{"formula": "CuIrNi", "sg": "No. 156", "xc": "optB88-vdW", "magnetic moment [μB per atom]": 0.2}
{"formula": "InPd6Zr", "sg": "No. 123", "xc": "HISS", "density of states within about 0.2 eV of the Fermi level [states/eV per atom]": 0.153}
{"formula": "MoSiTi2", "sg": "No. 131", "xc": "DFT (PBEsol)", "elastic constant C33 [GPa]": 350.6, "elastic constant C44 [GPa]": 50.20, "Poisson's ratio (Hill average)": 0.330, "longitudinal speed of sound in a polycrystal [km/s]": 6.603, "transverse speed of sound in a polycrystal [km/s]": 3.329, "elastic Debye temperature [K]": 454.4}
{"formula": "La3AuCu2", "sg": "P4/mmm", "xc": "DFT (r2SCAN)", "formation energy [eV per atom]": -0.4}